First-principles data

Calculations on neutral antisite Ru on the Pt sublattice (Ru_Pt) (next to 7 Pt and 5 Ru) in Ru₃Pt₅ intermetallic (C2/m, No. 12) (supercell of 24 atoms, under ruthenium-rich conditions) with optB88-vdW (remark: doubtful: it includes the strain energy of another functional's geometry) yield an E_form of -0.17 eV.